gas-phase reaction Al(CH3)2Cl + HCl → Al(CH3)Cl2 + CH4 by ωB97X-D3(BJ) → reaction entropy at 298 K and 1 bar -13.3 J/(mol K), zero-point contribution to the reaction enthalpy 11.2 kJ/mol
gas-phase ligand-exchange reaction GaF3 + AlI3 → GaF2I + AlFI2 by ωB97X-D3(BJ) → reaction entropy at 298 K and 1 bar 21.8 J/(mol K), zero-point contribution to the reaction enthalpy 0.5 kJ/mol
gas-phase ligand exchange Al(N(CH3)2)3 + Al(CH3)3 → Al(N(CH3)2)2(CH3) + Al(N(CH3)2)(CH3)2 by ωB97X-D3(BJ) → reaction entropy at 298 K and 1 bar 17.9 J/(mol K), zero-point contribution to the reaction enthalpy 2.8 kJ/mol
the gas-phase reaction MoO2Br2 + Si(NH2)4 → MoO(NHSi(NH2)3)(OH)Br2, second reactant: a molecular model of an amino group; surface modeled: silicon nitride by ωB97X-D3(BJ) (ωB97X-V for some structures) (remark: the new group bends back onto the metal, which a surface may not allow) → reaction entropy at 298 K and 1 bar -173.1 J/(mol K), zero-point contribution to the reaction enthalpy 3.4 kJ/mol